Calculated properties

G0W0@ωB97X-D3(BJ)//ωB97X-D3(BJ) predicts that gaseous GaCl2(OPh) (name: dichloro(phenoxo)gallium) (remark: not checked against measurements) has an IE of occupied level 26, numbered from the top with degenerate levels merged of 28.1 eV and an IE of occupied level 27, numbered from the top with degenerate levels merged of 31.7 eV. G0W0@ωB97X-D3(BJ)//ωB97X-D3(BJ) predicts that gaseous Zn(OH)(acac) (name: (acetylacetonato)(hydroxo)zinc) (remark: not checked against measurements) has an IE of occupied level 26, numbered from the top with degenerate levels merged of 31.9 eV.